Calculated properties

When a neutral vacancy on the Sr sublattice (V(Sr)) in BaSr2O [Fd-3m] (32-atom cell, μ_i = μ_i(pure element)) is calculated with r²SCAN (remark: doubtful), the formation energy is 0.1 eV.